Calculated properties

Task: estimate the r2SCAN result for interstitial H in a stack of orthorhombic Hf0.5Zr0.5O2 between TiN(111) electrodes (8.0 Å from the electrode's outer plane at interface 1, in the orthorhombic Hf0.5Zr0.5O2, 6.3×10¹³ per cm²) (remark: one site in one model).
Answer: Bader charge transfer from defect to electrode, in electrons gained by the electrode 0.10, QTAIM atomic charge of H -0.56 e and shortest bond distance from the H atom, to a neighboring Zr 2.13 Å

Q: What does r2SCAN give for an interstitial O atom in a stack of amorphous Al2O3 between two Mo(110) electrodes, with 6.2 excess O atoms per nm² (interface 2, 1.1 Å from the electrode's surface plane, 8.9×10¹³ /cm²) (remark: one site in one model)?
A: The Bader charge transfer from defect to electrode, in electrons gained by the electrode is -1.06, the shortest bond distance from the O atom, to a neighboring Al is 1.86 Å and the QTAIM atomic charge of O is -1.34 e.

Task: estimate the LAK result for Al_Zr in the TiN(001)–m-ZrO2(010)–TiN(001) capacitor stack (interface #1, 2.4 Å from the electrode's outermost atomic layer, first shell of 1 N and 6 O, 9.2×10¹³/cm²) (remark: one site in one model).
Answer: Bader charge transfer from defect to electrode, in electrons gained by the electrode -0.32 and QTAIM atomic charge of Al 2.60 e

Task: estimate the HSE06 result for an O vacancy in a stack of amorphous Ta2O5 between TiN(001) electrodes (2.1 Å from the electrode's outer plane at interface 2, at a site bonded to 2 Ta + 1 Ti, 8.6×10¹³ per cm²) (remark: one site in one model).
Answer: Bader charge transfer from defect to electrode, in electrons gained by the electrode 0.41

Q: What does PBEsol give for La on Hf's site in a stack of amorphous HfO2 between W(110) electrodes with 6.2 more O per nm² (2.7 Å from the electrode's outer plane at interface 1, at a site bonded to 7 O, 8.8×10¹³ per cm²) (remark: one site in one model)?
A: The Bader charge transfer from defect to electrode, in electrons gained by the electrode is -0.09 and the QTAIM atomic charge of La is 2.00 e.

Task: estimate the PBEsol result for Al on Hf's site in a stack of amorphous HfO2 and amorphous SiO2 between TiN(001) electrodes with 1.7 more O per nm² (site 2.4 Å from the electrode's outer plane (interface 1, amorphous HfO2), 1 N + 6 O neighbours, 8.6×10¹³ /cm²) (remark: one site in one model).
Answer: Bader charge transfer from defect to electrode, in electrons gained by the electrode -0.34 and QTAIM atomic charge of Al 2.52 e

Task: estimate the HSE06 result for Mg substituting for Hf in a TiN(001)/monoclinic HfO2(010)/TiN(001) stack carrying 3.7 extra O atoms per nm² (interface #1, 3.2 Å from the electrode's outermost atomic layer, in the monoclinic phase of HfO2, CN = 6 (O), 9.4×10¹³/cm²) (remark: one site in one model).
Answer: Bader charge transfer from defect to electrode, in electrons gained by the electrode -0.74 and QTAIM atomic charge of Mg 1.76 e

Task: estimate the PBEsol result for substitutional Mg_Hf in a Mo(110)/m-HfO2(010)/Mo(110) stack with 5.6 excess O atoms per nm² (interface #1, 3.2 Å from the electrode's outermost atomic layer, in the monoclinic phase of HfO2, CN = 7 (O), 9.4×10¹³/cm²) (remark: one site in one model).
Answer: Bader charge transfer from defect to electrode, in electrons gained by the electrode -0.64 and QTAIM atomic charge of Mg 1.75 e

Task: estimate the r2SCAN result for the N_O substitution in the W(110)/amorphous SiO2/W(110) sandwich containing 1.8 extra O per nm² (interface #1, 1.3 Å from the electrode's outermost atomic layer, first shell of 1 Si and 2 W, 8.8×10¹³/cm²) (remark: one site in one model).
Answer: Bader charge transfer from defect to electrode, in electrons gained by the electrode -0.39, shortest bond distance from the N atom, to a neighboring Si 1.75 Å and QTAIM atomic charge of N -1.83 e

Task: estimate the r2SCAN result for interstitial H in a stack of amorphous Al2O3 between W(110) electrodes with 6.2 more O per nm² (interface 1, 1.2 Å from the electrode's surface plane, 8.8×10¹³ /cm²) (remark: one site in one model).
Answer: Bader charge transfer from defect to electrode, in electrons gained by the electrode -0.42, shortest bond distance from the H atom, to a neighboring W 1.86 Å and QTAIM atomic charge of H -0.46 e

Task: estimate the r2SCAN result for an O vacancy in a stack of amorphous SiO2 between Mo(110) electrodes with 1.8 more O per nm² (3.6 Å from the electrode's outer plane at interface 2, in the amorphous SiO2, at a site bonded to 2 Si, 8.9×10¹³ per cm²) (remark: one site in one model).
Answer: Bader charge transfer from defect to electrode, in electrons gained by the electrode -0.06 and shortest cross-vacancy Si-Si distance 2.52 Å

Q: What does PBEsol give for N in place of O in the W(001)/Hf0.5Zr0.5O2 (orthorhombic)/W(001) heterostructure (interface #2, 1.8 Å from the electrode's outermost atomic layer, first shell of 1 W and 2 Zr, 7.5×10¹³/cm²) (remark: one site in one model)?
A: The Bader charge transfer from defect to electrode, in electrons gained by the electrode is -0.19 and the QTAIM atomic charge of N is -1.46 e.

Q: What does LAK give for C_O in an amorphous-Al2O3 stack between TiN(001) electrodes carrying 5.2×10¹⁴ additional O per cm² (interface #1, 2.0 Å from the electrode's outermost atomic layer, first shell of 2 Al and 1 Ti, 8.6×10¹³/cm²) (remark: one site in one model)?
A: The Bader charge transfer from defect to electrode, in electrons gained by the electrode is -0.22 and the QTAIM atomic charge of C is -1.73 e.

Task: estimate the LAK result for an O vacancy in a stack of amorphous SiO2 between TiN(001) electrodes with 1.7 more O per nm² (3.9 Å from the electrode's outer plane at interface 1, in the amorphous SiO2, at a site bonded to 2 Si, 8.6×10¹³ per cm²) (remark: one site in one model).
Answer: Bader charge transfer from defect to electrode, in electrons gained by the electrode 0.03

Task: estimate the LAK result for oxygen vacancy in TaN(001)/a-SiO2/TaN(001) stack (+4.0 O/nm²) (interface #2, 3.9 Å from the electrode's outermost atomic layer, in amorphous SiO2, CN = 2 (Si), 8.0×10¹³/cm²) (remark: one site in one model; unstable Bader basins).
Answer: Bader charge transfer from defect to electrode, in electrons gained by the electrode -0.01

Q: What does PBEsol give for Ti-for-Hf substitution in the Ti3AlC(001)/a-HfO2/Ti3AlC(001) stack (interface #1, 2.2 Å from the electrode's outermost atomic layer, first shell of 1 Al and 5 O, 7.2×10¹³/cm²) (remark: one site in one model)?
A: The Bader charge transfer from defect to electrode, in electrons gained by the electrode is -0.21 and the QTAIM atomic charge of Ti is 1.65 e.

Q: What does PBEsol give for interstitial H in a stack of amorphous Al2O3 between Pt(111) electrodes (1.1 Å from the electrode's outer plane at interface 1, 9.9×10¹³ per cm²) (remark: one site in one model)?
A: The Bader charge transfer from defect to electrode, in electrons gained by the electrode is 0.00 and the QTAIM atomic charge of H is 0.02 e.

Q: What does HSE06 give for an extra N atom at an interstitial site in a stack of monoclinic HfO2(001) between TaC(001) electrodes (interface 1, 2.0 Å from the electrode's surface plane, 7.5×10¹³ /cm²) (remark: one site in one model; the defect moves or rebonds away from this site)?
A: The Bader charge transfer from defect to electrode, in electrons gained by the electrode is -1.29 and the QTAIM atomic charge of N is -1.66 e.

Q: What does r2SCAN give for an O vacancy in a stack of amorphous Al2O3 between TaN(001) electrodes with 4.8 more O per nm² (2.0 Å from the electrode's outer plane at interface 1, at a site bonded to 2 Al + 1 Ta, 8.0×10¹³ per cm²) (remark: one site in one model; includes another atom's leaving its site)?
A: The Bader charge transfer from defect to electrode, in electrons gained by the electrode is 0.87 and the shortest cross-vacancy Al-Al distance is 3.29 Å.

Task: estimate the PBEsol result for an extra N atom at an interstitial site in a stack of monoclinic HfO2(001) between TaN(001) electrodes (interface 1, 2.2 Å from the electrode's surface plane, 7.5×10¹³ /cm²) (remark: one site in one model; includes another atom's leaving its site).
Answer: Bader charge transfer from defect to electrode, in electrons gained by the electrode -0.14 and QTAIM atomic charge of N -1.59 e

Q: What does PBEsol give for single missing O atom in a stack of amorphous SiO2 between two Pt(111) electrodes (interface #2, 1.7 Å from the electrode's outermost atomic layer, first shell of 2 Pt and 1 Si, 9.9×10¹³/cm²) (remark: one site in one model)?
A: The Bader charge transfer from defect to electrode, in electrons gained by the electrode is 0.91.

Q: What does LAK give for substitutional H at the O site in amorphous Al2O3 between two Ru(0001) electrodes (interface #1, 1.1 Å from the electrode's outermost atomic layer, first shell of 2 Al and 1 Ru, 10.5×10¹³/cm²) (remark: one site in one model; the defect moves or rebonds away from this site)?
A: The Bader charge transfer from defect to electrode, in electrons gained by the electrode is 0.90 and the QTAIM atomic charge of H is -0.38 e.

Q: What does PBEsol give for the C_O substitution in the Ru(0001)/amorphous SiO2/Ru(0001) sandwich containing 1.1 extra O per nm² (interface #1, 1.1 Å from the electrode's outermost atomic layer, first shell of 1 Ru and 1 Si, 10.5×10¹³/cm²) (remark: one site in one model; the defect moves or rebonds away from this site)?
A: The Bader charge transfer from defect to electrode, in electrons gained by the electrode is -0.02 and the QTAIM atomic charge of C is -1.24 e.